Fr2Np2O7 in C2/m was studied in DFT-r2SCAN, where its formation energy per atom equals -2.81 eV per atom.
Within DFT-r2SCAN, Ag2Ga5Al4 in C2/m is found to have a density of states at the Fermi level of 0.33 per eV per atom.